At the MGGAC level, Zr$_{4}$Pt$_{4}$SiGe$_{3}$ in Pm, no. 6 (remark: doubtful: the average over energy may be far from the value at the Fermi level itself, and can even change the other way) shows a density of states within about 0.4 eV of the Fermi energy of 0.236 states/eV per atom.